First-principles data

compound & symmetry & case & theory & result \\
\hline
ScNiCu & Cmcm & (011) surface, no spin & DFT (r2SCAN) & surface energy 1.57 J/m² \\
ordered Mg0.8Cd0.2Se & Cmc2_1 & temperature: 900, bands: hse06, carriers: electrons, doping: 19 & strained cells' levels (r²SCAN, without spin-orbit coupling) & electrons' deformation potential 3.1 eV \\